Computed values

RPBE//rev-vdW-DF2 run on the reaction Mo((CH3)3CN)2(N(CH3)2)2* → Mo(CH3C(CH2)(CH3)N)((CH3)3CN)(N(CH3)2)2* + H* on Mo(321) precovered with 9.0 NH per nm², 1.67 nm² cell (remark: the barrier may be far too high, as the path may not begin at the reactant's lowest pose; the search may have missed a lower arrangement of the layer; any barrier to entering the layer is left out) finished: energy of the transition state relative to the gas-phase reactant = 2.42 eV
optB88-vdW//rev-vdW-DF2 run on reaction RuCp2* → Ru(Cp)* + (Cp)* on Ru(10-15) precovered with 8.9 O per nm², 1.69 nm² cell (remark: the same calculation in rev-vdW-DF2 missed its lab check on clean surfaces' barriers; the layer has a lower arrangement that the search missed; the layer rearranges into a higher form than its reference, and a lower one may exist; the search may have missed a lower arrangement of the layer) finished: energy of the transition state relative to the gas-phase reactant = -1.79 eV, energy of the transition state less that on the clean surface, both relative to the gas = 1.29 eV
RPBE//rev-vdW-DF2 run on the reaction SiHCl3* → SiCl3* + H* on Si-terminated MnP-type RhSi(011) (axes b < a < c) precovered with 20.2 Rh per nm², 1.58 nm² cell (remark: the path may rise further; only an estimate, as no saddle converged; further bonds break past the saddle) finished: energy of the transition state relative to the gas-phase reactant = 0.52 eV
RPBE//rev-vdW-DF2 run on H loss from SiH3Cl* to give SiH2Cl* and H* on the Si-terminated (112) facet of tetragonal-phase MoSi2 already carrying 19.4 Mo adatoms per nm², 1.24 nm² cell (remark: the path may rise further; only an estimate, as no saddle converged) finished: energy of the transition state relative to the gas-phase reactant = -0.06 eV
r2SCAN+rVV10//rev-vdW-DF2 run on reaction Ir(cod)(Cp)* → Ir(cyclo[CCH2CH2CHCHCH2CH2CH])(Cp)* + H* on Ir(111) precovered with 7.4 O per nm², 1.61 nm² cell, cod: 1,5-cyclooctadiene (remark: the same calculation in rev-vdW-DF2 missed its lab check on clean surfaces' barriers; the barrier may be too high, as the path starts above the reactants' lowest state; any barrier to entering the layer is left out) finished: energy of the transition state relative to the gas-phase reactant = -0.47 eV
rev-vdW-DF2 run on reaction Rh(CH2CHCHCH2)(Cp)* → Rh(Cp)* + CH2CHCHCH2* on Rh(111) precovered with 10.2 O per nm², 1.57 nm² cell (remark: this method missed its lab check on clean surfaces' barriers; any barrier to entering the layer is left out; DFT didn't follow the whole path) finished: energy of the transition state relative to the gas-phase reactant = -0.47 eV
optB88-vdW//rev-vdW-DF2 run on the reaction SiH3Cl* → SiH2Cl* + H* on Si-terminated C54-TiSi2(111) precovered with 5.9 I per nm², 1.36 nm² cell (remark: the same calculation in rev-vdW-DF2 missed its lab check on clean surfaces' barriers; the layer has a lower arrangement that the search missed; the saddle has no imaginary mode on a rigid slab; the surface itself rearranges; the layer rearranges into a higher form than its reference, and a lower one may exist; any barrier to entering the layer is left out) finished: energy of the transition state relative to the gas-phase reactant = 0.24 eV
RPBE//rev-vdW-DF2 run on reaction Ni(CH2CHCH2)(Cp)* → Ni(CH2CHCH2)* + (Cp)* on Ni/Si-terminated NiSi(111) precovered with 2.6 N(CH3)2 per nm², 1.16 nm² cell (remark: the barrier may be too high, as the path starts above the reactants' lowest state; the layer rearranges into a higher form than its reference, and a lower one may exist; any barrier to entering the layer is left out) finished: energy of the transition state relative to the gas-phase reactant = 1.78 eV
optB88-vdW//rev-vdW-DF2 run on reaction CoCp2* → Co(cyclo[CCHCHCHCH])(Cp)* + H* on Co/Si-terminated CoSi(100) precovered with 2.6 N(CH3)2 per nm², 1.56 nm² cell (remark: the same calculation in rev-vdW-DF2 missed its lab check on clean surfaces' barriers; any barrier to entering the layer is left out) finished: energy of the transition state relative to the gas-phase reactant = -0.70 eV
rev-vdW-DF2 run on surface reaction SiH3CH3_ad → SiH2CH3_ad + H_ad on Si-terminated NbSi2(10-12) in the presence of 5.2 coadsorbed I per nm², 1.53 nm² cell (remark: this method missed its lab check on clean surfaces' barriers; the surface itself rearranges; the layer rearranges into a higher form than its reference, and a lower one may exist; any barrier to entering the layer is left out) finished: energy of the transition state relative to the gas-phase reactant = -0.34 eV
r2SCAN+rVV10//rev-vdW-DF2 run on reaction SiH3Cl* → SiH2Cl* + H* on Si-terminated TaSi2(10-12) precovered with 3.9 N(CH3)2 per nm², 1.53 nm² cell (remark: the same calculation in rev-vdW-DF2 missed its lab check on clean surfaces' barriers; the saddle has no imaginary mode on a rigid slab; the layer rearranges into a higher form than its reference, and a lower one may exist; any barrier to entering the layer is left out) finished: energy of the transition state relative to the gas-phase reactant = -0.14 eV
RPBE//rev-vdW-DF2 run on H loss from Si3H8* to give SiH3SiHSiH3* and H* on the Si-terminated (112) facet of tetragonal-phase WSi2 already carrying 18.5 W adatoms per nm², 1.24 nm² cell (remark: the layer is metastable; only an estimate, as no saddle converged; a reactant or product has no intact minimum; the top lies below the separated reactants or products) finished: energy of the transition state relative to the gas-phase reactant = -5.59 eV, energy of the transition state less that on the clean surface, both relative to the gas = -6.29 eV
RPBE//rev-vdW-DF2 run on the reaction Al(CH3)3* → Al(CH3)2* + CH3* on Al-terminated RuAl(100) precovered with 13.0 F per nm², 1.07 nm² cell (remark: the surface itself rearranges; the layer rearranges into a higher form than its reference, and a lower one may exist; any barrier to entering the layer is left out; an earlier saddle may be higher) finished: energy of the transition state relative to the gas-phase reactant = 0.31 eV
RPBE//rev-vdW-DF2 run on the reaction Al(C2H5)3* → Al(C2H5)2* + C2H5* on Al-terminated θ-CuAl2(001) precovered with 2.2 Me-amd per nm², 1.83 nm² cell, Me-amd: N,N'-dimethylacetamidinate (remark: the layer has a lower arrangement that the search missed; the barrier may be too high, as the path starts above the reactants' lowest state; the saddle has no imaginary mode on a rigid slab; the layer rearranges into a higher form than its reference, and a lower one may exist) finished: energy of the transition state relative to the gas-phase reactant = 2.34 eV
optB88-vdW//rev-vdW-DF2 run on the reaction SiH3N(CH3)2* → N(CH3)2* + SiH3* on Si-terminated IrSi(011) (axes b < a < c) precovered with 19.1 Ir per nm², 1.57 nm² cell (remark: the same calculation in rev-vdW-DF2 missed its lab check on clean surfaces' barriers; only an estimate, as no saddle converged; a reactant or product has no intact minimum; further bonds break past the saddle) finished: energy of the transition state relative to the gas-phase reactant = -1.38 eV